Computed values

- CsCl-type MnV(110), MnV-terminated, with MnV beneath: DFT-r2SCAN specific surface energy 2.24 J m-2
- Rb3AsO4 in Pnma, (010) surface, ending in Rb over O: DFT-r2SCAN specific surface energy 0.37 J m-2
- In2Ba3O6(001) in I4/mmm, O-terminated, with Ba beneath: DFT-r2SCAN specific surface energy 0.67 J m-2
- AlFe2B2 MAB phase(001), terminated by a half-occupied layer of Fe, with AlB2 beneath: DFT-r2SCAN specific surface energy 3.03 J m-2
- C6H6CuN5(011) in Pmmn, terminated by 3 H (out of CuH5), with C, N (out of C2NH), C, C2H (out of C2NH), 2 N, N, a half-occupied layer of C, CuH2 (out of CuH5) and C beneath: r2SCAN+rVV10 specific surface energy 0.19 J m-2
- CdMgS2(112) in P-4m2, CdMgS2-terminated, with CdMgS2 beneath: DFT-r2SCAN specific surface energy 0.57 J m-2
- cubic double perovskite AlSr2SbO6(111), terminated by a half-occupied layer of Al, with SrO3 beneath: DFT-r2SCAN specific surface energy 1.80 J m-2
- MoCr2Sr3O9(10-10) in P-3m1, terminated by a half-occupied layer of O, with SrCrO, 2 O and SrMoO beneath: r2SCAN+U specific surface energy 1.29 J m-2
- CuCaP2O7(001) in P21/c, terminated by a half-occupied layer of O, with P, O, O, a half-occupied layer of O and Cu beneath: DFT-r2SCAN specific surface energy 0.92 J m-2
- Sc4SiTe3(010) in P2/c, terminated by 2 Te, with 2 Sc beneath: DFT-r2SCAN specific surface energy 0.63 J m-2
- Ta3LuO9(001) in P21/m, terminated by 2 O, with Lu beneath: DFT-r2SCAN specific surface energy 1.72 J m-2
- Ti2Bi2O7(010) in C2/m, Bi-terminated, with 2 O beneath: DFT-r2SCAN specific surface energy 0.43 J m-2